RhAsSe [P2$_{1}$3, cubic] by HSE06 hybrid DFT => theoretical band gap 1.56 eV
PbLiRbCl$_{6}$(11$\bar{2}$0) surface [P312, trigonal], t$_{film}$ = 6.6 Å by r2SCAN meta-GGA => theoretical band gap 2.09 eV
Ru$_{3}$Cr(001) surface [Pmmn, orthorhombic], t$_{film}$ = 4.6 Å by HSE06 hybrid DFT => theoretical band gap 0.00 eV
Al$_{3}$PtRu$_{2}$, (101)-oriented film, ~11 Å thick ({310} of the parent cubic lattice), outermost Al replaced by Si by HSE06 hybrid DFT => theoretical band gap 0.00 eV
NbScGe(001) surface [I4/mmm, tetragonal], t$_{film}$ = 22.2 Å by r²SCAN+SOC => theoretical band gap 0.00 eV
TcUC$_{2}$(001) surface [Pnma, orthorhombic], t$_{film}$ = 5.5 Å by HSEsol => theoretical band gap 0.00 eV
Ti$_{3}$B$_{3}$N(001) surface [Cmcm, orthorhombic], t$_{film}$ = 6.0 Å by HISS => theoretical band gap 0.00 eV
SnCaSr(110) surface [F$\bar{4}$3m, cubic], t$_{film}$ = 8.2 Å by HSE06 hybrid DFT => theoretical band gap 0.39 eV
BiLuYSbO$_{8}$ [C2, monoclinic] by HSE06 hybrid DFT => theoretical band gap 2.90 eV
Nb$_{2}$Ti$_{3}$(001) surface [I4/mmm, tetragonal], t$_{film}$ = 14.5 Å by DFT (PBEsol) => theoretical band gap 0.00 eV
MoN2 [P-6m2], (11-20) surface, 8.7 Å film by r²SCAN+SOC => theoretical band gap 0.00 eV
Au$_{3}$Ge$_{2}$(100) surface [P$\bar{1}$, triclinic], t$_{film}$ = 4.9 Å by r2SCAN meta-GGA => theoretical band gap 0.00 eV
MoTiS$_{4}$ [Cm, monoclinic], nanosheet, 1 ML by HSE06+D3(BJ) => theoretical band gap 0.49 eV
AlB2-type Ga$_{2}$Ba(11$\bar{2}$0) surface [P6/mmm, hexagonal], t$_{film}$ = 8.7 Å by HSE06 hybrid DFT => theoretical band gap 0.00 eV
V$_{2}$Ti$_{3}$N$_{4}$ [C2/m, monoclinic] by HSE12s => theoretical band gap 0.00 eV
AgNbHf, (100)-oriented film, thickness ≈ 8 Å, Au substituted for the outermost Ag by HSE06 hybrid DFT => theoretical band gap 0.00 eV